## InGaZnO4 (amorphous, quench rate = 3 K/ps), Ga atom (bonded to 5 O; 2.91 Å from the defect) at interstitial H (charge +1; as a hydroxyl; nearest metals Zn at 2.4 Å, Zn at 2.5 Å, In at 2.6 Å, Ga at 2.9 Å and In at 3.0 Å)
HSE06 on r2SCAN geometries results
remark: such values missed their lab check; a learned potential made the glass; includes a lasting rearrangement of the glass
⁷¹Ga quadrupole coupling constant (C_Q): -22.4 MHz